Calculated properties

When ThFe8Al4 [I4/mmm] is calculated with DFT (PBE), the highest magnetic moment on any atom is 2.29 Bohr magnetons, the magnetisation μ0M is 1.00 T, the magnitude of the spin polarization at the Fermi level is 32 % and the FM stabilisation energy against the most favourable competing order is 102 meV per magnetic atom.